formula, case, functional, remark, "stable defect charge at EF − EV = 0, with EV that of a-InGa3Zn2O8 [e]", charge state of lowest formation energy at the conduction band minimum of amorphous InGa3Zn2O8 [e]
Ti_Ga with added H near the a-Al2O3/a-InGa3Zn2O8 interface, 2.2 Å from interface 1 on the amorphous InGa3Zn2O8 side, TASK, one site in one model; shallow levels aren't counted, 2, 0.00
defect complex of an oxygen vacancy and an added hydrogen atom near the a-HfO2/a-InGa3Zn2O8 heterointerface, 1.0 Å from interface 1 on the amorphous HfO2 side, TASK, one site in one model; shallow levels aren't counted; the passivant doesn't stay bonded at the defect; includes a wider rearrangement of the stack, 3, 1